Computed values

Calculations on KLiMn₃O₆ [C2] (at a pressure of 8 GPa) with PBE+U (remark: doubtful) yield a harmonic average of the effective mass of holes over crystal directions of 7.672 m_e.
Calculations on Li₂PbTiO₄ [I4̄m2] (at a pressure of 2 GPa) with PBE yield a harmonic average of the effective mass of holes over crystal directions of 0.701 m_e.